Relaxed structures from a DFT study of the reaction O-SiH2(NEt2)* + NH2 → O-SiH2(NEtCHMe)* + NH3 (hydrogen abstraction by a radical; following O-H* + SiH2(NEt2)2 → O-SiH2(NEt2)* + HNEt2; the grafted Si is bonded to one O of the surface) on α-cristobalite SiO2(101) with 4.9 single silanols per nm²

They can include metastable forms, forms that only their symmetry keeps from distorting, and reference structures, such as a clean host or a free molecule. Many lattices were held, and may come from another functional. Learned potentials proposed many of the starting structures, and made any amorphous part.

A slab (4 C, 29 H, 2 N, 64 O and 33 Si atoms, net moment 1 μB), relaxed in r2SCAN+rVV10 with the first 40 atoms held:
132
Lattice="12.8567 0 0 -2.0524 12.6918 0 0 0 25" pbc="T T F"
H 7.08 2.814 6
H 3.353 5.987 6
H -0.375 9.16 6
H 8.755 12.333 6
H 1.73 0.184 6.474
H 10.859 3.357 6.474
H 7.132 6.53 6.474
H 3.405 9.703 6.474
O 5.86 1.102 7.332
O 2.133 4.275 7.332
O 11.262 7.448 7.332
O 7.535 10.621 7.332
Si 6.589 2.542 7.355
Si 2.862 5.715 7.355
Si -0.866 8.888 7.355
Si 8.264 12.061 7.355
Si 2.254 0.294 7.843
O 9.266 0.518 7.774
Si 11.383 3.467 7.843
O 5.539 3.691 7.774
Si 7.656 6.64 7.843
O 1.812 6.864 7.774
Si 3.929 9.813 7.843
O 10.942 10.037 7.774
O 0 2.816 7.898
O 9.129 5.989 7.898
O 5.402 9.162 7.898
O 1.675 12.335 7.898
Si 5.232 0.017 8.345
O 2.383 1.84 8.29
Si 1.505 3.19 8.345
O 11.512 5.013 8.29
Si 10.634 6.363 8.345
O 7.785 8.186 8.29
Si 6.907 9.536 8.345
O 4.058 11.358 8.29
O 7.806 2.577 8.414
O 4.078 5.75 8.414
O 0.351 8.923 8.414
O 9.48 12.096 8.414
Si 10.778 11.24 8.847
Si 9.107 1.721 8.854
O 10.41 2.675 8.866
Si 5.377 4.892 8.859
O 6.683 5.844 8.867
Si 1.645 8.068 8.853
O 2.957 9.012 8.868
O -0.773 12.192 8.867
O 5.292 0.652 9.823
O 1.548 3.826 9.826
O 10.685 6.997 9.824
O 6.92 10.129 9.852
O 10.548 10.673 10.34
O 8.927 1.159 10.36
O 5.178 4.329 10.364
O 1.376 7.534 10.354
O 0.104 2.121 11.206
O 9.216 5.31 11.204
O 1.82 11.598 11.17
Si 4.624 0.34 11.252
Si 0.888 3.538 11.264
Si 10.011 6.723 11.254
O 5.504 8.457 11.312
Si 6.297 9.867 11.322
O 3.57 1.521 11.578
O -0.138 4.732 11.619
O 8.995 7.928 11.59
O 5.295 11.087 11.676
Si 9.408 1.36 11.893
Si 5.642 4.495 11.909
Si 1.907 7.679 11.876
Si 11.083 10.854 11.855
O 3.372 7.023 11.961
O -0.299 10.222 11.995
O 10.882 0.749 12.136
O 7.134 3.913 12.123
O 9.517 2.923 12.298
Si 1.228 10.627 12.336
O -1.648 12.411 12.274
O 5.772 0.367 12.391
Si 12.436 1.103 12.361
O 2.044 3.522 12.397
Si 8.676 4.3 12.359
O 5.718 6.04 12.369
O 11.161 6.716 12.393
Si 4.876 7.425 12.404
O 2.037 9.222 12.363
O 7.476 9.874 12.436
Si 3.357 2.633 12.737
O 8.363 0.573 12.841
O 4.625 3.632 12.834
Si -0.373 5.861 12.756
O 0.89 6.866 12.846
Si 8.82 9.036 12.761
O 10.064 10.066 12.83
Si 5.06 12.241 12.783
O 1.351 11.451 13.726
O -0.183 1.815 13.815
O 8.885 5.041 13.806
O 4.865 8.115 13.851
H 3.22 0.898 14.111
H 0.731 1.779 14.135
O 3.034 1.852 14.134
H 9.791 5.016 14.147
H 8.68 7.3 14.124
O -0.705 5.134 14.179
O 8.702 8.266 14.192
O 4.846 11.574 14.228
H -0.427 4.212 14.262
H 1.95 11.115 14.467
H 5.435 7.85 14.62
H 0.572 9.238 14.941
H 3.068 8.752 15.139
Si 4.431 11.152 15.733
H 0.959 7.736 15.777
C 1.035 8.824 15.84
H 7.343 8.201 15.862
N 2.757 10.674 15.886
N 6.44 7.733 16
C 2.502 9.209 15.956
H 5.295 10.019 16.147
H 0.881 11.374 16.52
H 4.624 12.328 16.611
H 2.183 12.54 16.624
H 0.449 9.15 16.703
C 1.933 11.49 16.805
H 2.911 8.796 16.89
H 6.389 7.452 16.982
C 2.116 11.163 18.279
H 1.833 10.132 18.502
H 3.156 11.305 18.587
H 1.49 11.819 18.891
